When O14Rb3V5 (P31m, trigonal) is calculated with r²SCAN, the mean Rb Bader volume is 25.5 Å³, the mean V Bader volume is 7.4 Å³ and the mean O Bader volume is 16.6 Å³.
We ran r²SCAN on Ca5Al2As6 (Pbam) and found that its mean Ca Bader volume is 14.1 Å³, its mean Al Bader volume is 8.3 Å³ and its mean As Bader volume is 37.3 Å³.
We ran r2SCAN+U+rVV10 on Br2CoFK (P21/m, monoclinic) and found that its mean K Bader volume is 20.6 Å³, its mean Co Bader volume is 11.3 Å³, its mean Br Bader volume is 34.2 Å³ and its mean F Bader volume is 15.9 Å³.
We ran r²SCAN on Cu2Ga4NiY (R-3m, rhombohedral) and found that its mean Y Bader volume is 16.6 Å³, its mean Ni Bader volume is 12.7 Å³, its mean Cu Bader volume is 14.4 Å³ and its mean Ga Bader volume is 16.6 Å³.
We ran r²SCAN on AcPdRuO6 (P-31c) and found that its mean Pd Bader volume is 11.0 Å³, its mean Ac Bader volume is 22.6 Å³, its mean Ru Bader volume is 9.9 Å³ and its mean O Bader volume is 13.8 Å³.
We ran r²SCAN on Cr2Fe3Ge2 (R3m) and found that its mean Cr Bader volume is 11.6 Å³, its mean Fe Bader volume is 11.9 Å³ and its mean Ge Bader volume is 17.3 Å³.
When Bi4GeSTe6 (P-3m1, trigonal) is calculated with r2SCAN+rVV10, the mean Bi Bader volume is 26.3 Å³, the mean Ge Bader volume is 20.2 Å³, the mean Te Bader volume is 39.0 Å³ and the mean S Bader volume is 27.1 Å³.
When Cs3Se6TlU2 (C2/m, monoclinic) is calculated with r2SCAN+rVV10, the mean Cs Bader volume is 38.8 Å³, the mean Tl Bader volume is 32.2 Å³, the mean U Bader volume is 21.6 Å³ and the mean Se Bader volume is 37.3 Å³.
When Au5Mg6Rh (Cmmm, orthorhombic) is calculated with r²SCAN, the mean Mg Bader volume is 5.6 Å³, the mean Rh Bader volume is 26.6 Å³ and the mean Au Bader volume is 28.7 Å³.
We ran r²SCAN on Ag2MnS3 (Cc, monoclinic) and found that its mean Ag Bader volume is 20.9 Å³, its mean Mn Bader volume is 12.0 Å³ and its mean S Bader volume is 25.3 Å³.
We ran r²SCAN on Ca2CdN2 (I4/mmm) and found that its mean Ca Bader volume is 12.8 Å³, its mean Cd Bader volume is 24.9 Å³ and its mean N Bader volume is 17.6 Å³.
We ran r²SCAN on MgSc2S4 (Pnma) and found that its mean Mg Bader volume is 6.2 Å³, its mean Sc Bader volume is 10.3 Å³ and its mean S Bader volume is 30.6 Å³.
We ran r2SCAN+U on CrO4Sb (I41md, tetragonal) and found that its mean Cr Bader volume is 7.8 Å³, its mean Sb Bader volume is 8.9 Å³ and its mean O Bader volume is 12.1 Å³.
When Ga2I8Pb3 (C2/m, monoclinic) is calculated with r2SCAN+rVV10, the mean Pb Bader volume is 26.7 Å³, the mean Ga Bader volume is 26.7 Å³ and the mean I Bader volume is 50.0 Å³.
We ran r²SCAN on Rh5Ta2V (Pbam, orthorhombic) and found that its mean Ta Bader volume is 12.7 Å³, its mean V Bader volume is 9.9 Å³ and its mean Rh Bader volume is 16.3 Å³.
We ran r2SCAN+rVV10 on NaI2 (C2/c) and found that its mean Na Bader volume is 10.5 Å³ and its mean I Bader volume is 49.9 Å³.